| formula | symmetry | theory | result |
|---|---|---|---|
| triclinic (C6H10N2)Br2 | P-1 | r2SCAN+rVV10 | mean Bader charge (C) 0.08 e; mean Bader charge (H) 0.33 e; mean Bader charge (N) -1.18 e; mean Bader charge (Br) -0.73 e |
| KTlSiF6 | P312 | r2SCAN | mean Bader charge (K) 0.91 e; mean Bader charge (Tl) 0.93 e; mean Bader charge (Si) 3.41 e; mean Bader charge (F) -0.87 e |
| orthorhombic Ti3V3Sn2 | Pmm2 | r2SCAN | mean Bader charge (Ti) 0.80 e; mean Bader charge (V) 0.22 e; mean Bader charge (Sn) -1.54 e |
| monoclinic Cs3SnSb3 | Cm | r2SCAN+rVV10 | mean Bader charge (Cs) 0.69 e; mean Bader charge (Sn) -0.04 e; mean Bader charge (Sb) -0.68 e |
| Tl3Bi3UTe8 | R-3m | r2SCAN+rVV10 | mean Bader charge (Tl) 0.46 e; mean Bader charge (Bi) 0.84 e; mean Bader charge (U) 1.79 e; mean Bader charge (Te) -0.71 e |
| orthorhombic CaRhBi3 | Amm2 | r2SCAN+rVV10 | mean Bader charge (Ca) 1.39 e; mean Bader charge (Rh) -0.76 e; mean Bader charge (Bi) -0.21 e |
| rhombohedral Rb3K3SnI8 | R-3m | r2SCAN+rVV10 | mean Bader charge (Rb) 0.82 e; mean Bader charge (K) 0.83 e; mean Bader charge (Sn) 1.00 e; mean Bader charge (I) -0.74 e |
| Na2C6O4Br2·4H2O | P-1 | r2SCAN+rVV10 | mean Bader charge (Na) 0.90 e; mean Bader charge (H) 0.62 e; mean Bader charge (C) 0.58 e; mean Bader charge (O) -1.24 e; mean Bader charge (Br) -0.11 e |
| beta-Cs2I4O11 | - | r2SCAN | mean Bader charge (Cs) 0.92 e; mean Bader charge (I) 2.68 e; mean Bader charge (O) -1.14 e |
| rhombohedral YSc3Fe8 | R3m | r2SCAN | mean Bader charge (Y) 1.41 e; mean Bader charge (Sc) 1.41 e; mean Bader charge (Fe) -0.71 e |
| orthorhombic La3NiSn7 | Amm2 | r2SCAN | mean Bader charge (La) 1.37 e; mean Bader charge (Ni) -0.58 e; mean Bader charge (Sn) -0.51 e |
| trigonal MoCl3 | P-31c | r2SCAN+U+rVV10 | mean Bader charge (Mo) 1.74 e; mean Bader charge (Cl) -0.58 e |
| tetragonal ScHfBi | I4/mmm | r2SCAN | mean Bader charge (Sc) 1.39 e; mean Bader charge (Hf) 0.41 e; mean Bader charge (Bi) -1.80 e |
| K2PrI5 | Pnma | r2SCAN+rVV10 | mean Bader charge (K) 0.84 e; mean Bader charge (Pr) 1.92 e; mean Bader charge (I) -0.72 e |
| tetragonal EuAuAl6 | P4/mmm | r2SCAN | mean Bader charge (Eu) 1.24 e; mean Bader charge (Au) -3.65 e; mean Bader charge (Al) 0.49 e |
| rhombohedral Y2Cu5Zn12 | R-3m | r2SCAN | mean Bader charge (Y) 1.66 e; mean Bader charge (Cu) -0.28 e; mean Bader charge (Zn) -0.16 e |
| orthorhombic TiMoB3 | Cmcm | r2SCAN | mean Bader charge (Ti) 1.54 e; mean Bader charge (Mo) 0.72 e; mean Bader charge (B) -0.75 e |
| tetragonal Ni4Rh4Ga | I4/mmm | r2SCAN | mean Bader charge (Ni) 0.10 e; mean Bader charge (Rh) -0.24 e; mean Bader charge (Ga) 0.55 e |
| LaYRh2 | P4/mmm | r2SCAN | mean Bader charge (La) 1.30 e; mean Bader charge (Y) 1.63 e; mean Bader charge (Rh) -1.47 e |
| orthorhombic ScPtGaGe | Amm2 | r2SCAN | mean Bader charge (Sc) 1.59 e; mean Bader charge (Pt) -1.52 e; mean Bader charge (Ga) 0.17 e; mean Bader charge (Ge) -0.24 e |
| NaCo(HCO2)3 | C2 | r2SCAN+U | mean Bader charge (Na) 0.89 e; mean Bader charge (Co) 1.50 e; mean Bader charge (H) 0.04 e; mean Bader charge (C) 1.74 e; mean Bader charge (O) -1.29 e |
| monoclinic C7H4N2O2Se | P21 | r2SCAN+rVV10 | mean Bader charge (C) 0.12 e; mean Bader charge (H) 0.12 e; mean Bader charge (O) -0.51 e; mean Bader charge (N) -0.45 e; mean Bader charge (Se) 0.59 e |
| Cs2CaZnBi2 | Ibam | r2SCAN+rVV10 | mean Bader charge (Cs) 0.66 e; mean Bader charge (Ca) 1.33 e; mean Bader charge (Zn) 0.22 e; mean Bader charge (Bi) -1.44 e |
| triclinic PdAu3Zn8 | P1 | r2SCAN | mean Bader charge (Pd) -0.48 e; mean Bader charge (Au) -0.78 e; mean Bader charge (Zn) 0.35 e |